Computed values

With r2SCAN, we obtain for Al4CON2 in #121 a 1D u_rms(Al) at 298 K of 0.059 Å, a 1D u_rms(C) at 298 K of 0.063 Å, a 1D u_rms(O) at 298 K of 0.064 Å and a 1D u_rms(N) at 298 K of 0.061 Å.
With r²SCAN+rVV10, we obtain for SnHgS in #156 a closest Sn–S contact distance of 2.60 Å and a closest Hg–S contact distance of 3.55 Å.
Calculations on holes in BaAl2Ti2O8 in P-3 with HSE06+SOC yield a Seebeck coefficient S at T = 600 K and doping concentration 1e+18 cm⁻³ of 849 uV/K, a Seebeck coefficient S at T = 600 K and doping concentration 1e+19 cm⁻³ of 650 uV/K, a Seebeck coefficient S at T = 600 K and doping concentration 1e+20 cm⁻³ of 452 uV/K and a Seebeck coefficient S at T = 600 K and doping concentration 1e+21 cm⁻³ of 255 uV/K.
Calculations on AlSiO3(OH) in P21/c (at 300 K) with r2SCAN yield a median v_g of heat-carrying phonons along the direction of lowest κ of 3.3 km s⁻¹ and a median phonon scattering time for heat-carrying modes in the direction of poorest heat conduction of 4.2 ps.
With r²SCAN+rVV10 and r²SCAN, we obtain for C6H16Cl2N2O3 in P21 a strongest infrared line wavenumber of 3022 cm⁻¹, an intensity of the strongest infrared line of 2458 km/mol, an IR intensity summed over all modes of 17052 km/mol and a maximum polar-mode LO frequency ω_LO of 3397 cm⁻¹.
With r2SCAN, we obtain for Sc2SrF8 in #12 a mean Sr on-site force constant of 97 N/m, a mean Sc on-site force constant of 260 N/m and a mean F on-site force constant of 120 N/m.
Calculations on U3CuO10 in #2 (at 600 K) with r2SCAN yield a phonon thermal conductivity of 2.3 W/(m K), a lattice thermal conductivity κ_l in the absence of isotopic disorder of 2.3 W/(m K), a κ_ph with boundary scattering for 100 nm grains of 1.9 W/(m K), a phonon thermal diffusivity of 0.86 mm²/s, a C_V per unit volume of 2.64 MJ/(m³ K) and a specific-heat-weighted anharmonic phonon linewidth in percent of frequency of 5.8.
Calculations on CuCo2P2O8 in #2 (at 600 K) with r²SCAN+U yield a wavenumber below which vibrational modes carry 50% of the heat current of 64 cm⁻¹ and a wavenumber below which vibrational modes carry 90% of the heat current of 173 cm⁻¹.
With r²SCAN+SOC, we obtain for holes in NaScSi2O6 in C2/c a Seebeck coefficient S at T = 900 K and doping concentration 1e+18 cm⁻³ of 804 uV/K, a Seebeck coefficient S at T = 900 K and doping concentration 1e+19 cm⁻³ of 606 uV/K, a Seebeck coefficient S at T = 900 K and doping concentration 1e+20 cm⁻³ of 409 uV/K and a Seebeck coefficient S at T = 900 K and doping concentration 1e+21 cm⁻³ of 222 uV/K.
With HSE06+SOC, we obtain for BaTe3 in #113 a Seebeck coefficient S_a of the undoped material at 900 K of -226 uV/K and a Seebeck tensor component S_cc at 900 K without doping of -396 uV/K.
With r²SCAN+rVV10, we obtain for In2CdSe4 in #121 a mean Cd on-site force constant of 89 N/m, a mean In on-site force constant of 140 N/m and a mean Se on-site force constant of 115 N/m.
With r2SCAN, we obtain for FeTaB in #189 a combined compliance S11 + S12 (0 K) of 2.20 1/TPa, a s13(0 K) of -0.84 1/TPa and a s33(0 K) of 2.84 1/TPa.
Calculations on n-type carriers in BeCdTe2 in #122 with r²SCAN+SOC yield a Seebeck coefficient S at T = 900 K and doping concentration 1e+18 cm⁻³ of -670 uV/K, a Seebeck coefficient S at T = 900 K and doping concentration 1e+19 cm⁻³ of -473 uV/K, a Seebeck coefficient S at T = 900 K and doping concentration 1e+20 cm⁻³ of -285 uV/K and a Seebeck coefficient S at T = 900 K and doping concentration 1e+21 cm⁻³ of -132 uV/K.
With r2SCAN, we obtain for Mg3BiN in Pm-3m a maximum phonon frequency of 515 cm⁻¹, a highest Γ-point LO phonon wavenumber of 495 cm⁻¹, an average phonon wavenumber of 240 cm⁻¹, a Debye characteristic temperature from the first moment of the phonon spectrum of 461 K, a largest gap in the phonon spectrum of 27 cm⁻¹ and a vibrational energy at 0 K of 44.7 meV per atom.
With r²SCAN+rVV10, we obtain for HgCdS2 in R3m (at 300 K) a phonon frequency at 50% of cumulative κ_lat (grain size 100 nm) of 53 cm⁻¹ and a phonon frequency at 90% of cumulative κ_lat (grain size 100 nm) of 119 cm⁻¹.
Calculations on NbCa2O3N in #36 with r2SCAN yield a phonon free energy at 50 K of 65 meV per atom, a phonon free energy at 100 K of 63 meV per atom, a phonon free energy at 200 K of 55 meV per atom, a phonon free energy at 298 K of 39 meV per atom, a phonon free energy at 600 K of -46 meV per atom and a phonon free energy at 1000 K of -215 meV per atom.
Calculations on n-type carriers in Sn2RbCl5 in #140 with HSE06+SOC yield a Seebeck coefficient S at T = 900 K and doping concentration 1e+18 cm⁻³ of -697 uV/K, a Seebeck coefficient S at T = 900 K and doping concentration 1e+19 cm⁻³ of -499 uV/K, a Seebeck coefficient S at T = 900 K and doping concentration 1e+20 cm⁻³ of -308 uV/K and a Seebeck coefficient S at T = 900 K and doping concentration 1e+21 cm⁻³ of -147 uV/K.
Calculations on Bi2YbO4I in #123 (at 300 K) with r2SCAN yield a phonon frequency at 50% of cumulative κ_lat (grain size 100 nm) of 74 cm⁻¹ and a phonon frequency at 90% of cumulative κ_lat (grain size 100 nm) of 309 cm⁻¹.
With r2SCAN, we obtain for CuGe2P3 in #9 a maximum e_33 over all directions of 0.32 C m⁻², a largest longitudinal piezoelectric charge coefficient of 2.0 pC/N, a largest shear piezoelectric strain coefficient of 3.0 pC/N, an absolute value of the hydrostatic piezoelectric modulus d_h of 0.7 pC/N, a maximum longitudinal piezoelectric voltage coefficient of 12.2 mV m/N and a highest thickness coupling coefficient k_t² of 0.3 %.
Calculations on Hf3Gd4O12 in #2 (at 300 K) with r2SCAN yield a phonon frequency at 50% of cumulative κ_lat (grain size 100 nm) of 69 cm⁻¹ and a phonon frequency at 90% of cumulative κ_lat (grain size 100 nm) of 173 cm⁻¹.
Calculations on n-type carriers in B2 OsTi with r²SCAN+SOC (remark: The undoped crystal's own electrons and holes change the coefficient by 10 μV/K or more up to 10²¹ per cm³ at 300 K, up to 10²¹ at 600 K and up to 10²¹ at 900 K, and the second set's often at heavier doping and lower temperature too. Those values, of which some even have their sign reversed, hang on the overlap, and on giving electrons and holes the same relaxation time. HSE06 gives these bands no gap) yield a Seebeck coefficient S at room temperature and doping concentration 1e+18 cm⁻³ of 3 uV/K, a Seebeck coefficient S at room temperature and doping concentration 1e+19 cm⁻³ of 3 uV/K, a Seebeck coefficient S at room temperature and doping concentration 1e+20 cm⁻³ of 3 uV/K and a Seebeck coefficient S at room temperature and doping concentration 1e+21 cm⁻³ of 2 uV/K.
Calculations on CrAl3Zn2O8 in #166 with r²SCAN+U and HSE06 yield an ε_inf of 3.45, an ionic part of the relative permittivity of 5.35, a RI of 1.86, a Δn of 0.055, a normal-incidence reflectance below the band gap of 0.090 and an electronic contribution to the polarizability of 14.5 Å³ per formula unit.
With r2SCAN, we obtain for BiGdO4 in #14 a mean Gd on-site force constant of 197 N/m, a mean Bi on-site force constant of 432 N/m and a mean O on-site force constant of 171 N/m.
Calculations on Sr3BaSb2O in #107 with r2SCAN (remark: signs depend on the cell's orientation) yield a SHG coefficient d33 of -13.9 pm/V and a SHG coefficient d31 of 13.0 pm/V.